Simulation summary

C$_{11}$H$_{12}$FAtN$_{4}$O$_{3}$ in P1, No. 1
functional: HSE06+D3
density: 2.422 g/cm³
mean distance to the nearest neighbour: 1.179 Å
lattice constant a: 5.622 Å
lattice constant b: 6.866 Å
lattice constant c: 9.027 Å
mean distance from the At site to its first shell of neighbours: 2.167 Å

V$_{5}$Mo$_{2}$ in I4/mmm, No. 139
functional: DFT-r2SCAN
density: 7.612 g/cm³
mean distance to the nearest neighbour: 2.613 Å
lattice constant a: 3.043 Å
lattice constant c: 21.04 Å
mean distance from the V site to its first shell of neighbours: 2.710 Å

strontia (SrO) in P6$_{3}$/mmc, No. 194
functional: DFT-r2SCAN
density: 5.056 g/cm³
mean distance to the nearest neighbour: 2.575 Å
lattice constant a: 3.555 Å
lattice constant c: 6.219 Å
mean distance from the Sr site to its 6 nearest neighbours: 2.575 Å
measured: SrO (rock salt, Fm-3m): density = 5.009 g/cm³ (polycrystal)

Rh$_{3}$Ni$_{3}$Ru$_{2}$Al$_{8}$ in P4/mmm, No. 123
functional: DFT-r2SCAN
density: 7.375 g/cm³
mean distance to the nearest neighbour: 2.540 Å
lattice constant a: 4.138 Å
lattice constant c: 11.87 Å
mean distance from the Ru site to its 8 nearest neighbours: 2.537 Å

HfZrSn2O8 in P422
functional: DFT-r2SCAN
density: 7.857 g/cm³
mean distance to the nearest neighbour: 2.033 Å
lattice constant a: 5.163 Å
lattice constant c: 5.035 Å
mean distance from the Sn site to its 4 nearest neighbours: 1.997 Å

EuPt$_{4}$Ag in F$\bar{4}$3m, No. 216
functional: DFT-PBEsol
remark: not the ground state
density: 16.27 g/cm³
mean distance to the nearest neighbour: 2.806 Å
lattice constant a: 7.517 Å
mean distance from the Eu site to its 16 nearest neighbours: 3.152 Å

LaWO$_{4}$ in Cmmm, No. 65
functional: DFT-PBEsol
density: 7.500 g/cm³
mean distance to the nearest neighbour: 2.025 Å
lattice constant a: 7.139 Å
lattice constant b: 7.151 Å
lattice constant c: 3.355 Å
mean distance from the La site to its 6 nearest neighbours: 2.379 Å

PbHg4S3Te2 in I4/mmm
functional: DFT-r2SCAN
density: 8.930 g/cm³
mean distance to the nearest neighbour: 2.803 Å
lattice constant a: 4.163 Å
lattice constant c: 29.20 Å
mean distance from the Hg site to its 6 nearest neighbours: 2.946 Å